Simulation summary

| formula | symmetry | case | theory | calculated band gap [eV] | expt. |
|---|---|---|---|---|---|
| hexagonal AlB2N3 | #194 | - | PBEsol+D3(BJ) | 2.34 | - |
| YFe2Si2 | I4/mmm | -1% biaxial strain in the (001) plane | PW91 | 0.00 | - |
| trigonal MgZnPI | #156 | (0001)-plane biaxial strain: +1.6% | DFT-PBE | 0.81 | - |
| rhombohedral MoAsF | #160 | +2.25% strain along the [1-100] axis, no transverse cell relaxation | DFT-HSE06 | 1.85 | - |
| monoclinic Ga5AlAs6 | #8 | - | HSE06@PBE | 1.34 | - |
| rock-salt rubidium fluoride | - | - | GW (G₀W₀@PBE) | 8.95 | band gap = 10.3 eV (NaCl structure) |
| tetragonal tungsten trisulfide (WS3) | #130 | at 1.5 GPa | DFT-HSE06 | 1.23 | - |
| hexagonal tin carbide (SnC) | #186 | - | HSE06@PBE | 1.66 | - |